{"compound": "amorphous gallium zinc oxide with an atomic Ga:Zn ratio of 1:5", "system": "Zn atom (neighbours O at 1.99, 2.06, 2.13 and 2.19 Å; H at 1.79 Å; nearest metal Zn at 2.86 Å; 1.79 Å from the defect) at interstitial H (charge 0; as H on metal; nearest metals Zn at 1.7 Å, Zn at 1.8 Å, Zn at 2.4 Å, Zn at 2.7 Å and Zn at 3.4 Å)", "method": "r2SCAN meta-GGA", "remark": "a learned potential made the glass; the structure isn't a minimum in HSE06; the isotropic part lacks core polarization; this form is never the stable one in HSE06", "isotropic ⁶⁷Zn hyperfine coupling constant [MHz]": -6.5, "principal value of A(⁶⁷Zn) with the smallest magnitude [MHz]": 4.1, "principal ⁶⁷Zn HFCC (middle in magnitude) [MHz]": -9.3, "⁶⁷Zn HFC tensor principal value of greatest magnitude [MHz]": -14.2}
{"compound": "adsorbate-free Co(0001) surface", "system": "ordered monolayer of the thiol C8H18S (R-SH → RS* + ½ H2, R = octyl), surface density 3.81 molecules per nm², 1 in each cell", "method": "BEEF-vdW on rev-vdW-DF2 geometries", "remark": "this kind of calculation missed its lab check; such changes were mostly too negative", "Φ_coated − Φ_uncoated [eV]": -1.74}
{"compound": "amorphous HfO2 with 6.7 OH per nm²", "system": "reaction [C5H9O2]* + Hf(NMe2)4 → NMe2* + [C5H9O2]Hf(NMe2)3* (Hf(NMe2)4 = tetrakis(dimethylamido)hafnium) at a full inhibitor layer of pivalic acid (bound by tBuCOOH + OH* → C5H9O2* + H2O; 3.3 per nm²), 1.19 nm² cell", "method": "r2SCAN+rVV10", "remark": "an unconfirmed saddle; one patch of a glass that a learned potential made", "net Bader charge of the reacting O atom at the TS [e]": -1.31, "net Bader charge of the reacting N atom at the TS [e]": -1.24}
{"compound": "cubic rhodium", "space_group": "Fm3̄m", "system": "slip by 1/2[11̄0] on the (110) plane", "method": "r2SCAN meta-GGA", "magnitude of the slip displacement vector [Å]": 2.688}
{"compound": "the gas-phase dissociative electron attachment e⁻ + SbH2(NCO) → SbH2⁻ + NCO", "method": "ωB97M-V//ωB97X-D3(BJ)", "remark": "not checked against measurements", "reaction threshold energy from thermochemistry at 0 K [eV]": 1.82}
{"compound": "P-doped silica glass (PSG, atomic P/Si = 1/8, Si₃₂P₄O₇₄ supercell)", "system": "reaction Si-O + HF → Si-F + H-O of one molecule with one Si-O bond, single representative site in the absence of the molecule, bond length 1.62 Å, bond angle 148° at O, nearest neighbors 4 O for the attacked Si and 2 Si for the leaving O", "method": "r2SCAN+rVV10", "remark": "the glass is a bond-switching model", "net Bader charge of the silicon atom under attack [e]": 3.28, "Bader charge q(O) of the leaving atom [e]": -1.64}
{"compound": "4H-SiC(0001̄) with bilayer-height steps and H termination away from the reaction site", "system": "reaction GeH4(g) → GeH3* + H* (dissociative adsorption; GeH3 goes to the C atom and H to the Si atom) at an atom of a step's edge and a top atom bonded to it (bare Si and bare C), 2.62 nm² surface cell", "method": "ωB97M-V//r2SCAN+rVV10", "remark": "not checked against measurements", "precursor-state adsorption energy before reaction (negative = bound) [eV]": -0.40, "reaction energy from separated reactants to product [eV]": -3.04}
{"compound": "the reaction RuH* + H* → Ru* + H2* on Ru(0001)", "method": "optB88-vdW//rev-vdW-DF2", "remark": "the same calculation in rev-vdW-DF2 missed its lab check", "activation barrier from reactants adsorbed at infinite separation [eV]": 0.59}
{"compound": "the reaction MoO2I2* → MoO2I* + I* on Si-terminated hexagonal MoSi2(10-11)", "method": "harmonic transition-state theory on RPBE//rev-vdW-DF2", "remark": "it probably has a faster way to split", "log₁₀ of the forward rate constant k_f (s⁻¹) at 200 °C": 12.4, "log₁₀ of the forward rate constant k_f (s⁻¹) at 300 °C": 12.4, "log₁₀ of the forward rate constant k_f (s⁻¹) at 400 °C": 12.4, "log10 of the reaction probability per incident gas molecule at 300 °C": 0.0}
{"compound": "P21/c HfO₂ with 6.25% of the cations replaced by Y, charge-balanced by O vacancies at 1.56% site concentration", "system": "fully relaxed, single Hf₃₀Y₂O₆₃ SQS", "method": "DFT-LDA", "remark": "not checked against measurements", "mean electronic dielectric constant": 4.91}
{"compound": "methylated amorphous SiO2 (a model of SiOCH), with 2.8 Si-CH3 and 1.4 OH per nm², carrying the product of O-H* + RuCpEt(CO)2 → O-RuEt(CO)2* + CpH", "system": "reaction RuEt(CO)2* + H2 → RuH(CO)2* + C2H6, lateral cell area 1.45 nm², under 10 Pa of gas", "method": "transition-state theory on HSE06-D3(BJ)//r2SCAN+rVV10", "remark": "not checked against measurements; one patch of a glass that a learned potential made; the adsorbed molecule has a nearly broken bond; the slab may have a lower form", "Arrhenius activation energy for reaction from the adsorbed state (250 °C) [eV]": 0.11, "log10[k(250 °C)/s⁻¹] for the adsorbed precursor state reacting": 11.4}
{"compound": "monoclinic zirconia", "space_group": "P2₁/c", "system": "substitutional Mn impurity at the Zr site (Mn_Zr), ground-state configuration in each charge state", "method": "HSE06 hybrid DFT", "remark": "not checked against measurements", "relaxation volume ΔV_rel of the 0 charge state [Å3]": -6.1}
{"compound": "gas-phase reaction SiMe2(OMe)2 + NH3 → SiMe2(NH2)(OMe) + MeOH", "method": "transition-state theory on ωB97M-V//PBE0-D3(BJ)", "remark": "not checked against measurements; the barrier from the reactants' complex may be much higher", "log10(k′/s⁻¹), with k′ the pseudo-first-order rate constant at 100 Pa co-reactant and 200 °C": -12.5, "log10(k′/s⁻¹), with k′ the pseudo-first-order rate constant at 100 Pa co-reactant and 300 °C": -9.9, "log10(k′/s⁻¹), with k′ the pseudo-first-order rate constant at 100 Pa co-reactant and 400 °C": -8.0}
{"compound": "gas-phase dissociative ionization e⁻ + Mg(OH)(OtBu) → Mg(OH) + OtBu⁺ (rearranged) + 2 e⁻", "method": "ωB97M-V//ωB97X-D3(BJ)", "remark": "not checked against measurements", "reaction threshold energy from thermochemistry at 0 K [eV]": 9.99}
{"compound": "interstitially incorporated Ru in amorphous Nb₂O₅", "system": "charge state 0, averaged over cells", "method": "PBEsol on r2SCAN geometries", "remark": "not checked against measurements; a learned potential made the glass", "E_m for migration 10 Å away from the lowest-energy site [eV]": 2.36}
{"compound": "freestanding (001)-oriented film of GeO₂ in the α-PbO₂ structure (Pbcn, 4 cation layers thick)", "system": "hkl relative to a 4.3 Å × 5.3 Å × 4.8 Å cell, unpassivated", "method": "PBEsol on r2SCAN+rVV10 geometries", "remark": "not checked against measurements; it may have no barrier to the lower form; only metastable", "specific surface energy (mean of both faces) [J/m²]": 1.55, "energy difference ΔE relative to the bulk tetragonal rutile (P42/mnm) phase [meV per cation]": 652.1, "magnitude of the vacuum-level offset between the two faces [eV]": 0.00}